Relaxed structures from a DFT study of Mn on Ge's site at the 90° Shockley partial in Ge (Fd-3m)

They can include metastable forms and reference structures, such as a clean host or a free molecule. Learned potentials proposed many of the starting structures, and made any amorphous part.

The defect in the dipole's cell (Ge575Mn, charge -2, net moment 5 μB), relaxed in r2SCAN:
576
Lattice="19.6666 -19.7399 -0.006 21.9507 19.7399 -0.0039 0 0 16.0607" pbc="T T T"
Ge 17.178 -13.567 0.048
Ge 24.105 -13.558 0.037
Ge 19.487 -12.751 0.037
Ge 26.373 -12.688 0.028
Ge 12.462 -10.268 0.033
Ge 19.446 -10.296 -0.004
Ge 14.799 -9.44 0.002
Ge 7.799 -6.939 0.049
Ge 10.131 -6.032 0.046
Ge 32.094 6.078 0.044
Ge 34.42 6.973 0.049
Ge 27.415 9.461 -0.007
Ge 29.754 10.297 0.028
Ge 15.827 12.701 0.034
Ge 22.708 12.748 0.034
Ge 18.095 13.57 0.04
Ge 25.02 13.571 0.041
Ge 21.935 -16.854 0.093
Ge 17.283 -16.026 0.088
Ge 10.122 -3.511 0.06
Ge 33.135 -3.024 0.11
Ge 5.275 -2.865 0.1
Ge 36.929 2.875 0.105
Ge 9.037 3.021 0.108
Ge 32.12 3.568 0.066
Ge 4.538 3.729 0.092
Ge 17.995 16.023 0.095
Ge 24.919 16.032 0.082
Ge 20.266 16.866 0.096
Ge 4.929 -0.404 0.235
Ge 39.617 -0.412 0.183
Ge 2.576 0.424 0.179
Ge 37.262 0.416 0.256
Ge 32.716 -0.643 0.547
Ge 9.495 0.64 0.504
Ge 30.338 -0.655 1.482
Ge 11.853 0.655 1.532
Ge 25.825 0.383 1.699
Ge 16.464 -0.411 1.787
Ge 23.45 -0.441 1.809
Ge 18.827 0.409 1.839
Ge 29.765 -10.217 1.937
Ge 32.069 -7.08 1.929
Ge 25.223 -6.998 1.943
Ge 20.66 -6.168 1.949
Ge 27.512 -6.148 1.942
Ge 20.791 -3.705 1.909
Ge 27.49 -3.708 1.894
Ge 13.733 -3.624 1.907
Ge 29.829 -3.032 1.861
Ge 16.139 -2.86 1.9
Ge 23.141 -2.902 1.856
Ge 26.093 2.849 1.884
Ge 19.11 2.863 1.896
Ge 12.308 3.039 1.871
Ge 28.489 3.643 1.891
Ge 21.444 3.702 1.9
Ge 14.62 3.753 1.886
Ge 14.679 6.193 1.924
Ge 21.548 6.166 1.943
Ge 16.98 6.997 1.945
Ge 23.877 6.997 1.948
Ge 10.119 7.106 1.94
Ge 12.423 10.244 1.944
Ge 22.955 -12.736 2.041
Ge 15.97 -10.271 2.014
Ge 22.914 -10.282 1.998
Ge 18.298 -9.455 2
Ge 11.29 -9.414 2.042
Ge 25.206 -9.439 1.989
Ge 18.331 -6.989 1.962
Ge 11.304 -6.905 2.043
Ge 34.345 -6.245 2.041
Ge 13.664 -6.109 1.966
Ge 28.549 6.127 1.956
Ge 7.85 6.253 2.046
Ge 30.908 6.929 2.04
Ge 16.997 9.443 1.985
Ge 30.921 9.438 2.038
Ge 23.907 9.463 1.992
Ge 19.288 10.286 1.995
Ge 26.236 10.284 2.005
Ge 19.247 12.742 2.04
Ge 26.21 12.758 2.043
Ge 21.54 13.573 2.047
Ge 18.478 -16.849 2.104
Ge 20.769 -16.02 2.093
Ge 13.672 -13.581 2.067
Ge 20.661 -13.565 2.05
Ge 15.996 -12.744 2.051
Ge 6.585 -6.14 2.062
Ge 34.283 -3.813 2.1
Ge 6.509 -3.666 2.094
Ge 36.507 -2.886 2.106
Ge 8.827 -2.761 2.103
Ge 33.388 2.785 2.115
Ge 5.685 2.896 2.11
Ge 35.704 3.682 2.101
Ge 7.91 3.822 2.103
Ge 21.434 16.03 2.094
Ge 23.726 16.86 2.098
Ge 1.462 -0.416 2.183
Ge 40.732 0.427 2.182
Ge 36.153 -0.432 2.289
Ge 6.04 0.443 2.263
Ge 8.42 -0.318 2.448
Ge 33.775 0.338 2.477
Ge 12.94 -0.302 3.609
Ge 29.277 0.321 3.568
Ge 26.881 -0.427 3.735
Ge 19.953 -0.423 3.847
Ge 15.34 0.424 3.773
Ge 22.316 0.407 3.823
Ge 28.616 -7.029 3.934
Ge 30.928 -6.312 3.927
Ge 24.115 -6.147 3.946
Ge 30.936 -3.907 3.877
Ge 17.284 -3.696 3.914
Ge 24.228 -3.686 3.904
Ge 19.647 -2.877 3.907
Ge 26.556 -2.878 3.934
Ge 12.565 -2.754 3.907
Ge 29.652 2.77 3.893
Ge 15.675 2.871 3.886
Ge 22.582 2.868 3.898
Ge 17.995 3.695 3.906
Ge 24.939 3.703 3.893
Ge 11.258 3.927 3.902
Ge 18.094 6.155 3.947
Ge 25.033 6.172 3.949
Ge 11.26 6.33 3.935
Ge 13.575 7.036 3.936
Ge 26.374 -12.695 4.045
Ge 12.454 -10.278 4.049
Ge 19.463 -10.275 4.012
Ge 26.337 -10.263 3.998
Ge 14.793 -9.446 4.017
Ge 21.773 -9.447 4
Ge 28.626 -9.447 3.956
Ge 14.822 -6.962 3.978
Ge 21.805 -6.987 3.961
Ge 17.175 -6.163 3.963
Ge 20.405 6.993 3.954
Ge 27.385 6.978 3.966
Ge 13.572 9.456 3.952
Ge 20.433 9.455 3.997
Ge 27.414 9.462 4.008
Ge 15.864 10.265 3.998
Ge 22.743 10.286 4.004
Ge 29.753 10.298 4.044
Ge 15.827 12.7 4.047
Ge 22.707 12.748 4.048
Ge 21.935 -16.856 4.108
Ge 17.289 -16.02 4.105
Ge 17.186 -13.558 4.064
Ge 24.105 -13.562 4.054
Ge 19.497 -12.737 4.053
Ge 7.799 -6.938 4.065
Ge 10.131 -6.032 4.061
Ge 10.122 -3.511 4.075
Ge 33.16 -3.02 4.125
Ge 5.275 -2.865 4.114
Ge 36.934 2.879 4.121
Ge 9.037 3.02 4.122
Ge 32.089 3.529 4.082
Ge 4.538 3.727 4.109
Ge 32.078 6.052 4.06
Ge 34.409 6.958 4.065
Ge 18.095 13.568 4.055
Ge 25.019 13.571 4.056
Ge 17.995 16.022 4.108
Ge 24.919 16.032 4.097
Ge 20.266 16.866 4.11
Ge 39.619 -0.412 4.198
Ge 2.576 0.422 4.194
Ge 4.929 -0.405 4.25
Ge 37.266 0.418 4.27
Ge 9.495 0.639 4.519
Ge 32.718 -0.639 4.556
Ge 30.342 -0.656 5.501
Ge 11.853 0.656 5.549
Ge 16.464 -0.41 5.801
Ge 23.41 -0.409 5.843
Ge 25.769 0.426 5.765
Ge 32.076 -7.084 5.945
Ge 27.527 -6.186 5.944
Ge 20.774 -3.7 5.922
Ge 27.591 -3.747 5.931
Ge 13.73 -3.625 5.923
Ge 29.902 -3.039 5.876
Ge 16.134 -2.859 5.915
Ge 23.108 -2.862 5.903
Ge 18.827 0.41 5.851
Ge 19.109 2.864 5.909
Ge 26.078 2.875 5.901
Ge 12.308 3.041 5.886
Ge 28.48 3.642 5.907
Ge 21.444 3.701 5.911
Ge 14.621 3.753 5.902
Ge 14.678 6.194 5.94
Ge 15.971 -10.27 6.029
Ge 22.917 -10.276 6.012
Ge 29.774 -10.232 5.958
Ge 18.3 -9.453 6.014
Ge 25.209 -9.434 6
Ge 18.333 -6.987 5.974
Ge 25.225 -6.989 5.959
Ge 20.663 -6.162 5.962
Ge 13.661 -6.11 5.981
Ge 28.546 6.127 5.969
Ge 21.548 6.166 5.955
Ge 16.98 6.997 5.96
Ge 23.875 7 5.961
Ge 10.123 7.095 5.959
Ge 16.997 9.442 6
Ge 23.906 9.466 6.006
Ge 12.428 10.24 5.959
Ge 19.288 10.284 6.01
Ge 26.235 10.285 6.019
Ge 18.48 -16.848 6.119
Ge 20.771 -16.018 6.109
Ge 13.671 -13.584 6.082
Ge 20.664 -13.562 6.065
Ge 15.996 -12.744 6.066
Ge 22.957 -12.731 6.055
Ge 11.287 -9.417 6.057
Ge 11.302 -6.906 6.058
Ge 34.35 -6.246 6.056
Ge 6.584 -6.139 6.077
Ge 34.296 -3.814 6.118
Ge 6.508 -3.665 6.11
Ge 36.518 -2.885 6.123
Ge 8.826 -2.762 6.118
Ge 33.384 2.778 6.128
Ge 5.686 2.894 6.125
Ge 35.701 3.68 6.115
Ge 7.912 3.819 6.12
Ge 7.852 6.249 6.063
Ge 30.905 6.925 6.054
Ge 30.919 9.435 6.052
Ge 19.246 12.741 6.056
Ge 26.21 12.758 6.058
Ge 21.539 13.573 6.062
Ge 21.433 16.03 6.109
Ge 23.725 16.859 6.113
Ge 1.463 -0.416 6.198
Ge 40.734 0.428 6.197
Ge 36.156 -0.432 6.303
Ge 6.04 0.442 6.278
Ge 8.42 -0.318 6.463
Ge 33.778 0.334 6.491
Ge 12.942 -0.302 7.624
Ge 29.28 0.323 7.585
Ge 26.88 -0.408 7.753
Ge 15.342 0.424 7.79
Ge 30.94 -6.32 7.946
Ge 30.955 -3.918 7.908
Ge 17.281 -3.695 7.929
Ge 24.217 -3.686 7.918
Ge 19.641 -2.873 7.925
Ge 26.534 -2.854 7.897
Ge 12.563 -2.754 7.922
Ge 19.939 -0.418 7.868
Ge 22.292 0.425 7.859
Ge 29.648 2.774 7.907
Ge 15.676 2.871 7.901
Ge 22.572 2.881 7.92
Ge 17.996 3.694 7.923
Ge 24.929 3.714 7.914
Ge 11.259 3.925 7.921
Ge 19.464 -10.273 8.027
Ge 26.338 -10.259 8.012
Ge 14.794 -9.446 8.032
Ge 21.775 -9.445 8.014
Ge 28.629 -9.448 7.969
Ge 14.823 -6.961 7.992
Ge 21.804 -6.984 7.975
Ge 28.626 -7.031 7.953
Ge 17.177 -6.162 7.977
Ge 24.116 -6.146 7.963
Ge 18.095 6.154 7.963
Ge 25.03 6.18 7.965
Ge 11.262 6.328 7.957
Ge 13.576 7.037 7.953
Ge 20.406 6.99 7.97
Ge 27.383 6.979 7.98
Ge 13.574 9.457 7.971
Ge 20.433 9.453 8.012
Ge 27.413 9.463 8.022
Ge 15.866 10.265 8.014
Ge 22.742 10.287 8.019
Ge 21.936 -16.855 8.123
Ge 17.289 -16.019 8.119
Ge 17.186 -13.557 8.078
Ge 24.106 -13.56 8.068
Ge 19.498 -12.735 8.067
Ge 26.374 -12.692 8.059
Ge 12.454 -10.279 8.064
Ge 7.798 -6.938 8.079
Ge 10.13 -6.032 8.076
Ge 10.121 -3.51 8.089
Ge 33.173 -3.018 8.141
Ge 5.274 -2.865 8.13
Ge 36.933 2.879 8.135
Ge 9.038 3.019 8.138
Ge 32.088 3.528 8.096
Ge 4.539 3.728 8.123
Ge 32.077 6.052 8.075
Ge 34.408 6.957 8.079
Ge 29.752 10.297 8.058
Ge 15.828 12.699 8.065
Ge 22.706 12.749 8.063
Ge 18.096 13.568 8.071
Ge 25.018 13.572 8.071
Ge 17.999 16.022 8.127
Ge 24.918 16.032 8.113
Ge 20.269 16.866 8.127
Ge 39.621 -0.412 8.213
Ge 2.576 0.423 8.21
Ge 4.929 -0.405 8.266
Ge 37.268 0.418 8.285
Ge 9.497 0.638 8.534
Ge 32.72 -0.639 8.57
Ge 30.345 -0.652 9.518
Ge 11.855 0.654 9.565
Ge 16.463 -0.41 9.82
Ge 25.768 0.435 9.787
Ge 20.773 -3.698 9.935
Ge 27.589 -3.743 9.883
Ge 13.729 -3.625 9.937
Ge 29.9 -3.035 9.887
Ge 16.133 -2.859 9.931
Ge 23.106 -2.86 9.924
Ge 23.41 -0.406 9.86
Ge 18.826 0.411 9.877
Ge 19.108 2.865 9.928
Ge 26.077 2.883 9.915
Ge 12.31 3.038 9.904
Ge 28.48 3.645 9.923
Ge 21.442 3.702 9.937
Ge 14.622 3.753 9.918
Ge 15.971 -10.27 10.043
Ge 22.918 -10.275 10.027
Ge 29.77 -10.222 9.979
Ge 18.3 -9.452 10.029
Ge 25.209 -9.432 10.014
Ge 32.074 -7.084 9.971
Ge 18.333 -6.986 9.988
Ge 25.225 -6.987 9.977
Ge 20.664 -6.161 9.979
Ge 27.526 -6.182 9.954
Ge 13.662 -6.11 9.995
Ge 28.546 6.129 9.983
Ge 14.679 6.193 9.956
Ge 21.547 6.167 9.975
Ge 16.981 6.996 9.977
Ge 23.873 7.004 9.978
Ge 10.121 7.101 9.977
Ge 16.997 9.442 10.017
Ge 23.905 9.469 10.022
Ge 12.427 10.241 9.978
Ge 19.289 10.284 10.026
Ge 26.235 10.287 10.034
Ge 18.48 -16.847 10.134
Ge 20.771 -16.018 10.123
Ge 13.671 -13.584 10.096
Ge 20.664 -13.561 10.08
Ge 15.996 -12.743 10.08
Ge 22.957 -12.731 10.069
Ge 11.287 -9.416 10.071
Ge 11.302 -6.906 10.072
Ge 34.35 -6.246 10.074
Ge 6.584 -6.139 10.092
Ge 34.294 -3.815 10.139
Ge 6.509 -3.665 10.125
Ge 36.516 -2.886 10.14
Ge 8.827 -2.76 10.134
Ge 33.384 2.779 10.142
Ge 5.686 2.895 10.14
Ge 35.701 3.681 10.129
Ge 7.912 3.82 10.134
Ge 7.852 6.25 10.077
Ge 30.905 6.926 10.069
Ge 30.919 9.436 10.067
Ge 19.247 12.741 10.072
Ge 26.21 12.76 10.073
Ge 21.54 13.572 10.079
Ge 21.434 16.03 10.127
Ge 23.726 16.859 10.13
Ge 1.462 -0.416 10.214
Ge 40.733 0.428 10.214
Ge 36.157 -0.432 10.317
Ge 6.041 0.443 10.293
Ge 8.421 -0.317 10.478
Ge 33.78 0.335 10.505
Ge 12.942 -0.303 11.64
Ge 29.281 0.326 11.601
Ge 26.882 -0.409 11.763
Ge 15.341 0.424 11.807
Ge 30.934 -3.906 11.933
Ge 17.282 -3.696 11.944
Ge 24.221 -3.681 11.932
Ge 19.644 -2.876 11.942
Ge 26.543 -2.859 11.856
Ge 12.566 -2.755 11.939
Ge 19.952 -0.422 11.889
Ge 22.314 0.41 11.895
Ge 29.651 2.776 11.921
Ge 15.676 2.871 11.918
Ge 22.578 2.872 11.941
Ge 17.995 3.695 11.941
Ge 24.932 3.718 11.931
Ge 11.258 3.927 11.935
Ge 19.463 -10.274 12.041
Ge 26.338 -10.259 12.026
Ge 14.794 -9.446 12.046
Ge 21.774 -9.445 12.029
Ge 28.621 -9.429 11.988
Ge 14.823 -6.961 12.006
Ge 21.806 -6.985 11.99
Ge 28.607 -7.004 11.985
Ge 30.927 -6.31 11.966
Ge 17.176 -6.163 11.991
Ge 24.115 -6.143 11.98
Ge 18.095 6.154 11.979
Ge 25.03 6.183 11.979
Ge 11.261 6.33 11.972
Ge 13.576 7.036 11.969
Ge 20.406 6.993 11.988
Ge 27.384 6.983 11.995
Ge 13.573 9.456 11.988
Ge 20.433 9.455 12.029
Ge 27.414 9.465 12.037
Ge 15.865 10.265 12.03
Ge 22.744 10.285 12.038
Ge 21.935 -16.855 12.138
Ge 17.289 -16.019 12.133
Ge 17.186 -13.558 12.093
Ge 24.106 -13.56 12.082
Ge 19.497 -12.736 12.082
Ge 26.374 -12.692 12.072
Ge 12.455 -10.278 12.078
Ge 7.799 -6.937 12.094
Ge 10.131 -6.031 12.092
Ge 10.122 -3.51 12.105
Ge 5.275 -2.865 12.145
Ge 36.934 2.879 12.149
Ge 32.089 3.53 12.11
Ge 4.539 3.728 12.138
Ge 32.078 6.053 12.089
Ge 34.409 6.958 12.094
Ge 29.753 10.299 12.073
Ge 15.828 12.699 12.082
Ge 22.708 12.748 12.08
Ge 18.096 13.568 12.087
Ge 25.02 13.571 12.087
Ge 17.995 16.022 12.145
Ge 24.919 16.032 12.129
Ge 20.266 16.866 12.144
Ge 33.16 -3.017 12.157
Ge 39.617 -0.412 12.229
Ge 2.576 0.423 12.225
Ge 9.037 3.02 12.154
Ge 4.93 -0.405 12.281
Ge 37.264 0.418 12.302
Ge 9.496 0.639 12.55
Ge 32.723 -0.636 12.583
Ge 30.361 -0.647 13.531
Ge 11.854 0.655 13.579
Ge 16.465 -0.411 13.835
Ge 25.813 0.425 13.827
Ge 20.788 -3.703 13.947
Ge 27.486 -3.644 13.923
Ge 29.84 -3.021 13.898
Ge 16.139 -2.86 13.949
Ge 23.451 -0.435 13.89
Ge 18.827 0.409 13.891
Ge 19.11 2.863 13.944
Ge 26.086 2.88 13.925
Ge 12.308 3.039 13.918
Ge 28.489 3.653 13.94
Ge 14.621 3.753 13.933
Ge 22.916 -10.278 14.041
Ge 29.765 -10.217 13.992
Ge 18.298 -9.455 14.044
Ge 25.209 -9.433 14.026
Ge 32.069 -7.08 13.985
Ge 18.331 -6.989 14.001
Ge 25.224 -6.99 13.995
Ge 20.66 -6.166 13.993
Ge 13.665 -6.109 14.011
Ge 27.502 -6.107 13.976
Ge 13.734 -3.625 13.954
Ge 23.137 -2.896 13.974
Ge 21.444 3.703 13.952
Ge 28.549 6.135 13.996
Ge 14.679 6.193 13.971
Ge 21.548 6.167 13.99
Ge 16.98 6.997 13.992
Ge 23.877 6.997 13.998
Ge 10.119 7.106 13.99
Ge 16.997 9.443 14.032
Ge 23.908 9.463 14.04
Ge 12.423 10.244 13.992
Ge 19.288 10.286 14.041
Ge 18.478 -16.848 14.149
Ge 20.77 -16.019 14.138
Ge 13.671 -13.582 14.111
Ge 20.662 -13.563 14.095
Ge 15.996 -12.744 14.095
Ge 22.956 -12.732 14.083
Ge 15.97 -10.271 14.058
Ge 11.29 -9.413 14.087
Ge 11.304 -6.904 14.088
Ge 34.345 -6.245 14.088
Ge 6.585 -6.139 14.107
Ge 6.509 -3.665 14.14
Ge 8.827 -2.761 14.149
Ge 35.703 3.681 14.142
Ge 7.911 3.822 14.15
Ge 7.85 6.253 14.093
Ge 30.909 6.932 14.084
Ge 30.922 9.44 14.081
Ge 26.236 10.285 14.051
Ge 19.247 12.742 14.088
Ge 26.211 12.758 14.089
Ge 21.54 13.573 14.094
Ge 21.435 16.03 14.141
Ge 23.726 16.86 14.144
Ge 34.282 -3.814 14.156
Ge 36.507 -2.886 14.156
Ge 1.462 -0.416 14.228
Ge 40.732 0.427 14.228
Ge 33.387 2.781 14.157
Ge 5.686 2.896 14.155
Ge 36.15 -0.432 14.334
Ge 6.041 0.443 14.309
Ge 8.421 -0.318 14.493
Ge 33.772 0.335 14.528
Ge 29.363 0.413 15.6
Ge 27.06 -0.413 15.736
Ge 12.941 -0.304 15.654
Ge 15.34 0.423 15.82
Ge 30.899 -3.899 15.936
Ge 24.269 -3.813 15.946
Ge 19.954 -0.424 15.899
Ge 22.312 0.412 15.89
Ge 29.702 2.832 15.938
Ge 15.676 2.871 15.932
Ge 24.942 3.698 15.949
Ge 11.258 3.928 15.949
Ge 26.335 -10.254 16.042
Ge 21.752 -9.481 16.045
Ge 28.616 -9.416 15.997
Ge 14.828 -6.957 16.023
Ge 21.764 -7.036 16.007
Ge 28.597 -6.989 15.983
Ge 30.919 -6.303 15.976
Ge 17.182 -6.161 16.007
Ge 24.056 -6.22 15.996
Ge 17.294 -3.695 15.96
Ge 19.659 -2.879 15.956
Ge 12.566 -2.755 15.953
Mn 26.476 -2.774 15.954
Ge 22.582 2.87 15.951
Ge 17.995 3.695 15.954
Ge 18.095 6.154 15.993
Ge 25.036 6.168 15.999
Ge 11.26 6.331 15.984
Ge 13.575 7.037 15.982
Ge 20.406 6.993 16.002
Ge 27.387 6.977 16.012
Ge 13.572 9.457 16
Ge 20.433 9.455 16.043
Ge 15.863 10.266 16.044
Ge 22.744 10.286 16.052
